Task: estimate the r2SCAN result for hexagonal La-Pd-Tl compound LaPdTl (P-62m, hexagonal).
Answer: G 26 GPa and Young's modulus (Y) 70 GPa

Task: estimate the r2SCAN result for tetragonal lithium tantalum niobium telluride Li6TaNbTe8 (P-4m2, tetragonal).
Answer: G 4 GPa and Young's modulus (Y) 11 GPa

Task: estimate the r2SCAN+rVV10 result for tetragonal Sc5BSe4 (I4/m, tetragonal).
Answer: G 60 GPa and Young's modulus (Y) 147 GPa

Q: What does r2SCAN+rVV10 give for monoclinic calcium scandium telluride CaSc2Te4 (P2/m, monoclinic)?
A: The G is 26 GPa and the Young's modulus (Y) is 64 GPa.